First-principles data

## Na2BSO4F3 (space group P-1)
DFT (r2SCAN) results
electron density-of-states effective mass: 0.58 m₀
effective density of states in the conduction band at 300 K: 1.1e+19 cm^-3
E_CB2 − E_CB1: 2.29 eV
density of states effective mass of holes: 27 m₀
effective density of states in the valence band at 300 K: 3.5e+21 cm^-3
energy separation between the two highest valence bands: 0.00 eV

## CuCdCr4Se8 (space group F-43m)
DFT (r2SCAN) results
density of states at the Fermi level: 0.34 per eV per atom

## Cd2InBi5 (space group Cm)
r2SCAN+rVV10 results
density of states at the Fermi level: 0.40 per eV per atom

## Sr2Cu2AsP (space group P-6m2)
DFT (r2SCAN) results
atomic volume: 21.5 Å^3/atom

## La2TaON3 (space group Immm)
DFT (r2SCAN) results
Ta–O nearest-neighbor distance: 1.99 angstrom
Ta–N nearest-neighbor distance: 2.03 angstrom
La–N nearest-neighbor distance: 2.39 angstrom

## C20H8CoN6S8 (space group P-1)
r2SCAN+rVV10 results
average QTAIM charge of Co: 0.71 e
average QTAIM charge of C: 0.13 e
average QTAIM charge of N: -1.30 e
average QTAIM charge of H: 0.11 e
average QTAIM charge of S: 0.45 e

## TiRu4Sn3 (space group I4/mmm)
DFT (r2SCAN) results
number of electrons in occupied 3d states per Ti atom: 2.7
occupied Ti 3d band center relative to the Fermi level: -2.93 eV
number of electrons in occupied 4d states per Ru atom: 7.6
occupied Ru 4d band center relative to the Fermi level: -2.95 eV
number of electrons in occupied 5s states per Sn atom: 1.2
occupied Sn 5s band center relative to the Fermi level: -9.28 eV

## BiAm3O3 (space group C2/m)
DFT (r2SCAN) results
total magnetic moment per atom: 2.64 μB per atom

## C20H20Br4I2N4 (space group P-1)
r2SCAN+rVV10 results
C–H nearest-neighbor distance: 1.08 angstrom
C–N nearest-neighbor distance: 1.34 angstrom
first-neighbor distance r(C–C): 1.38 angstrom
C–Br nearest-neighbor distance: 1.90 angstrom
C–I nearest-neighbor distance: 2.15 angstrom

## Eu2FeH6 (space group Fm-3m)
DFT (r2SCAN) results
conduction-band effective mass: 1.80 m₀

## PbSc2Se4 (space group Pnma)
r2SCAN+rVV10 results
conduction-band effective mass: 0.81 m₀

## LaMgAg4 (space group F-43m)
DFT (r2SCAN) results
bare Drude plasma energy: 4.05 eV
lowest-energy plasmon: 9.17 eV
Q_LSP (−ε′/ε″) at 633 nm: 0.72
solar absorptance at zero transmittance: 36 %
visible light transmittance of a 10 nm film: 31 %
mean ε2 over 800–2500 nm (interband only, no Drude term): 44